DFT results

Sc2MgZr2 [P-3m1]
functional: r2SCAN meta-GGA
dNN(Sc–Zr): 3.18 Å
nearest-neighbour spacing d(Zr–Zr): 3.18 Å
nearest-neighbour spacing d(Mg–Mg): 3.26 Å

ZnHfTeO6 [P-31c]
functional: r2SCAN meta-GGA
bulk/shear modulus ratio: 2.79
longitudinal wave speed cL: 5.27 km s⁻¹
vt: 2.59 km s⁻¹
vm: 2.91 km s⁻¹
characteristic Debye temperature Θ: 380 K
κ_min: 1.1 W/m-K

CuSnF5 [C2/c]
functional: r2SCAN meta-GGA
calculated energy band gap: 0.10 eV

RbZnSbTe3 [Cmcm]
functional: r²SCAN+rVV10
absorption cross section per unit volume of a small sphere in water from 400 to 700 nm: 11 μm²/μm³
absorption cross section per unit volume of a small sphere in water from 700 to 1350 nm: 2.1 μm²/μm³

SrTiGeO5 [C2/c]
functional: HSE06 hybrid DFT
calculated energy band gap: 4.44 eV

C11H10ClNO2S [P-1]
functional: r²SCAN+rVV10
avg. Bader vol. (C): 9.8 Å3
avg. Bader vol. (H): 6.2 Å3
avg. Bader vol. (O): 16.3 Å3
avg. Bader vol. (N): 21.3 Å3
avg. Bader vol. (S): 23.1 Å3
avg. Bader vol. (Cl): 28.9 Å3

Pt2AgZn [P4/mmm]
functional: r2SCAN meta-GGA
B0: 181 GPa

Fr3Ni2O4 [P2_1/m]
functional: r²SCAN+U
formation enthalpy: -1.19 eV per atom

BaSnV2O8 [C2/m]
functional: r2SCAN meta-GGA
CBM effective mass: 3.10 m₀

ScTaNb2C4 [P2/m]
functional: r2SCAN meta-GGA
CIELAB lightness L*: 66
a*: -1
b*: -7
chroma C*: 7

InAl3(BO3)4 [R32]
functional: r2SCAN meta-GGA
modulus of the aluminum nuclear quadrupole coupling e²Qq/h: 1.38 MHz
highest NQR transition frequency for Al: 0.409 MHz

LaPtCu [P-6m2]
functional: r2SCAN meta-GGA
intensity reflection coefficient at 450 nm: 51 %
intensity reflection coefficient at 550 nm: 52 %
intensity reflection coefficient at 633 nm: 46 %
intensity reflection coefficient at 650 nm: 45 %

ScCd2Sn [P4/mmm]
functional: r2SCAN meta-GGA
position of the reflectivity dip: 430 nm
R at the reflectance dip: 51 %

Sr3Zn8Al3 [Immm]
functional: r2SCAN meta-GGA
Zn 3d orbital occupancy per atom: 10
centroid of the occupied Zn 3d PDOS (EF = 0): -7.53 eV
Al 3p orbital occupancy per atom: 3.1
centroid of the occupied Al 3p PDOS (EF = 0): -2.90 eV

YSeF [Cmcm]
functional: r2SCAN meta-GGA
B0: 59 GPa

RbMnI2Br [I4cm]
functional: r²SCAN+U+rVV10
formation enthalpy: -1.27 eV per atom

K2Hf(OH)6 [R-3]
functional: r²SCAN+rVV10
K 3p orbital occupancy per atom: 6.0
band center ε_3p − E_VBM of occupied K states: -11.09 eV
Hf 5d orbital occupancy per atom: 1.8
band center ε_5d − E_VBM of occupied Hf states: -2.90 eV
O 2p orbital occupancy per atom: 5.1
band center ε_2p − E_VBM of occupied O states: -1.81 eV

Cs2HgZn2Se4 [C2/m]
functional: r²SCAN+rVV10
energy above hull (E_hull): 51 meV/atom
atomization energy per atom: 2.77 eV per atom
density: 5.80 g cm⁻³
heat of formation with spin-orbit effects included: -0.938 eV per atom

RbK2VSe4 [I-42m]
functional: r²SCAN+rVV10
CBM effective mass: 1.30 m₀

Ba2Ir2Sn [C2/c]
functional: r2SCAN meta-GGA
absorption cross section per unit volume of a small sphere in water from 400 to 700 nm: 13 μm²/μm³
absorption cross section per unit volume of a small sphere in water from 700 to 1350 nm: 4.2 μm²/μm³

CaPt2Ge2 [P4/nmm]
functional: r2SCAN meta-GGA
energy width ΔE of the hyperbolic window: 0.00 eV
average interband ε₂ between 800 and 2500 nm: 40

Pd2SnGe [P2_1/c]
functional: r2SCAN meta-GGA
shear modulus of elasticity: 38.0 GPa
elastic modulus: 103 GPa
Poisson's ratio σ: 0.36
density: 9.43 g cm⁻³
inverse volume compressibility: 120 GPa
universal elastic anisotropy (AU): 2.4

C9H16B10N2 [P-1]
functional: r²SCAN+rVV10
C 2p orbital occupancy per atom: 2.8
band center ε_2p − E_VBM of occupied C states: -4.91 eV
H 1s orbital occupancy per atom: 0.8
band center ε_1s − E_VBM of occupied H states: -4.69 eV
B 2p orbital occupancy per atom: 2.1
band center ε_2p − E_VBM of occupied B states: -4.36 eV

FePdAgAu [P4mm]
functional: r2SCAN meta-GGA
maximum ρλ over the transport axes: 13.4 ×10⁻¹⁶ Ω m²
current spin polarization: 60 %